Q: What does PET-MAD (a learned potential) give for oxygen on Pt(111) at +2% strain, after 10 L of O2 at 450 K?
A: The differential adsorption energy ΔE_diff of the last O adatoms is -1.22 eV and the average adsorption energy per O atom is -1.83 eV.

Task: estimate the r2SCAN (VASP) result for the O adlayer formed by exposing a monolayer of Ru on Pt(111) to 25 langmuir of O₂ at 450 K.
Answer: differential adsorption energy ΔE_diff of the last O adatoms -2.77 eV and average adsorption energy per O atom -3.06 eV

Q: What does PET-MAD (a learned potential) give for oxygen on W(110), after 30 L of O2 at 400 K?
A: The differential adsorption energy ΔE_diff of the last O adatoms is -4.42 eV and the average adsorption energy per O atom is -4.78 eV.

Task: estimate the PET-MAD (a learned potential) result for the O adlayer formed by exposing a monolayer of Pd on Au(111) to 300 langmuir of O₂ at 600 K.
Answer: differential adsorption energy ΔE_diff of the last O adatoms -1.42 eV and average adsorption energy per O atom -1.98 eV

Q: What does the mean of r2SCAN and BEEF-vdW give for the rhodium (111) surface with adsorbed O from an O₂ exposure of 3.5 × 10⁻⁶ Torr·s at 300 K?
A: The differential adsorption energy ΔE_diff of the last O adatoms is -1.83 eV and the average adsorption energy per O atom is -1.89 eV.

Q: What does PET-MAD (a learned potential) give for the ruthenium (0001) surface with adsorbed O from an O₂ exposure of 1.5 × 10⁻⁶ Torr·s at 200 K?
A: The differential adsorption energy ΔE_diff of the last O adatoms is -3.40 eV and the average adsorption energy per O atom is -3.38 eV.

Task: estimate the PET-MAD (a learned potential) result for oxygen on Zr(0001), after 100 L of O2 at 300 K.
Answer: differential adsorption energy ΔE_diff of the last O adatoms -6.46 eV and average adsorption energy per O atom -6.82 eV

Q: What does the mean of r2SCAN and BEEF-vdW give for the O adlayer formed by exposing a monolayer of Pd on Ru(0001) to 1000 langmuir of O₂ at 550 K?
A: The differential adsorption energy ΔE_diff of the last O adatoms is -0.765 eV and the average adsorption energy per O atom is -0.759 eV.